formula, system, theory, remark, thermochemical threshold energy at 0 K [eV]
gas-phase dissociative electron attachment e⁻ + BMeBr → BBr⁻ + CH3, -, r2SCAN-D4//ωB97X-D3(BJ), not checked against measurements, 2.62
gas-phase dissociative electron attachment e⁻ + W(vinyl)Cl5 → W(vinyl)Cl4⁻ + Cl, -, PBE0-D3(BJ)//ωB97X-D3(BJ), not checked against measurements, -0.96
gas-phase dissociative electron attachment e⁻ + Hf(OMe)4(CO) → Hf(OMe)3(CO) + OCH3⁻, -, B2GP-PLYP-D3(BJ)//ωB97X-D3(BJ), not checked against measurements, 3.06
gas-phase dissociative ionization e⁻ + AlMe(O2CH) → Al(O2CH) + CH3⁺ + 2 e⁻, -, ωB97M-V//ωB97X-D3(BJ), not checked against measurements, 11.43
gas-phase dissociative ionization e⁻ + AsH2(NEtMe) → AsH2⁺ + NEtMe + 2 e⁻, -, CCSD(T)//ωB97X-D3(BJ), not checked against measurements, 11.61
the gas-phase dissociative electron attachment e⁻ + Mo(NtBu)Br2 → Mo(NtBu)Br + Br⁻, -, ωB97M-V//ωB97X-D3(BJ), not checked against measurements, 0.34
gas-phase ion-pair formation e⁻ + MoO2(acac) → MoO(acac)⁺ + O⁻ + e⁻, acac: acetylacetonato, ωB97M-V//ωB97X-D3(BJ), not checked against measurements, 11.37
the gas-phase ion-pair formation e⁻ + Si(SiH3)Cl2 → SiCl2⁻ + SiH3⁺ + e⁻, -, CCSD(T)//ωB97X-D3(BJ), not checked against measurements, 8.43
electron-induced dipolar dissociation of gaseous AlBrI into Br⁻ and AlI⁺, -, PBE0-D3(BJ)//ωB97X-D3(BJ), not checked against measurements, 7.93
the gas-phase dissociative electron attachment e⁻ + SnCl2I2 → SnCl2I + I⁻, -, ωB97M-V//ωB97X-D3(BJ), not checked against measurements, -0.65
the gas-phase dissociative ionization e⁻ + H3PO3 → PO(OH)2⁺ + H + 2 e⁻, parent molecule: phosphonic acid, B2GP-PLYP-D3(BJ)//ωB97X-D3(BJ), not checked against measurements, 11.92
gas-phase ion-pair formation e⁻ + InF3(SMe2) → InF2(SMe2)⁺ + F⁻ + e⁻, -, r2SCAN-D4//ωB97X-D3(BJ), not checked against measurements, 8.66
gas-phase dissociative ionization e⁻ + W(CO)5(NCMe) → W(CO)5 + MeCN⁺ + 2 e⁻, NCMe: acetonitrile, B2GP-PLYP-D3(BJ)//ωB97X-D3(BJ), not checked against measurements, 13.71
"ionizing electron–Si(CF3)Cl2 collision in the gas phase that yields the SiCl2 cation, a neutral CF3 fragment and 2 free electrons", -, PBE0-D3(BJ)//ωB97X-D3(BJ), not checked against measurements, 11.20
electron-attachment-induced cleavage of vapor-phase WOF4(AsH3) into neutral WOF3(AsH3) and the atomic fluorine anion, -, B2GP-PLYP-D3(BJ)//ωB97X-D3(BJ), not checked against measurements, 1.81
the gas-phase dissociative ionization e⁻ + RuO(OH)2 → RuO(OH)⁺ + OH + 2 e⁻, -, ωB97M-V//ωB97X-D3(BJ), not checked against measurements; a ground state's spin is unsure, 11.65